crystal, space group, system, functional, remark, axial hyperfine parameter b of ⁹¹Zr (defined by A∥ = a + 2b) [MHz]
monoclinic ZrO2, P2_1/c, "S substituting for O, charge +1, spin 1/2, on the O site with 3 Zr at a mean 2.09 Å, about C1 symmetry, nucleus: Zr with 6 O at 2.07 to 2.20 Å and 1 S at 2.47 Å, 2.47 Å from the atom with the most spin", r2SCAN on HSE06 geometries, this charge is never the stable one; the isotropic part lacks core polarization; in a test radical the isotropic part was over 25% off the all-electron value, 0.76